cubic intermetallic Y2PdAg [Fm-3m], silver-site lead (Pb_Ag), dopant: Pb, 12.5% by LDA → density of states N(E) averaged over approximately EF ± 0.4 eV 0.712 states/eV per atom
orthorhombic calcium hafnium sulfide [Pnma] by HSE06 → calculated largest energy gap near the Fermi level 2.335 eV, calculated occupied-unoccupied gap 2.335 eV
Hf2TiS4Se2, neutral antisite selenium on the sulfur sublattice (Se_S) (next to 2 Hf and 1 Ti) in a sheet, 27-atom host supercell by HSE06 → calculated largest energy gap near the Fermi level 1.084 eV, calculated occupied-unoccupied gap 1.084 eV
anti-CdI2-type tantalum hemicarbide, tantalum-site gallium (Ga_Ta), substituted fraction x = 1/18 by r2SCAN+rVV10 (remark: doubtful: it includes the strain energy of another functional's geometry) → substitutional energy 2.8 eV
orthorhombic intermetallic MoCu4Ni3 [Pmm2] by GGA-PBEsol → cell volume per atom 12 Å^3/atom
orthorhombic B3AlNAs3 [Amm2] by r²SCAN → heat of formation -0.2 eV per atom
hexagonal intermetallic YCu2Zn3 [P6/mmm], copper-site platinum (Pt_Cu), substituted fraction x = 1/12 by HSE06 → density of states N(E) averaged over approximately EF ± 0.4 eV 0.398 states/eV per atom
tetragonal intermetallic PdGaAl(100) slab [I4mm], t_film = 8.3 Å by HSE06 (remark: doubtful: it includes the strain energy of another functional's geometry) → surface formation energy 1.1 J m⁻²
orthorhombic scandium sesquisulfide [Fddd] by LDA → calculated min. direct gap 0.903 eV; vs experimental value: band gap = 2.8 eV
tetragonal Fe5Al3B2 (iron aluminum boride) [P4/mbm], neutral iron monovacancy (V_Fe) (4-fold site), 40-atom host supercell by MS-PBEl (remark: doubtful) → density of states N(E) averaged over approximately EF ± 0.4 eV 0.501 states/eV per atom, near-EF spin polarization -43.93 %, total spin magnetic moment of the cell 22.57 μB, maximum local spin moment 1.549 μB
beta-niobium subcarbide [P-31m], niobium-site chromium (Cr_Nb), substituted fraction x = 1/18 by r²SCAN → a-axis lattice constant 5.400 Å, lattice parameter c 4.921 Å, average of the 3 shortest interatomic distances from the doping site 2.056 Å, change in average atomic volume -1.652 %
tetragonal intermetallic CoAu8 [I4/mmm] by r²SCAN (remark: not the ground state; doubtful: the run may have ended in a false, metastable or unconverged electronic or spin state) → heat of formation 0.1 eV per atom
BaScAgSe3 [P21/m] by HSEsol → calculated bandgap 1.4 eV
In5Ga2As7 [Cm], Sn substituting for Ga (site 1 of 2), 1 in 6 by r²SCAN → a-axis lattice constant 7.385 Å, unit-cell parameter b 4.267 Å, lattice parameter c 24.38 Å, average of the 4 shortest interatomic distances from the doping site 2.710 Å, change in average atomic volume 1.655 %
monoclinic SnSiGe2Se8 [C2] by GGA-PBEsol → cell volume per atom 28 Å^3/atom
Ir2Cu3 [R-3m], (10-11) surface, 6.9 Å film by HSE06 → work function φ 4.8 eV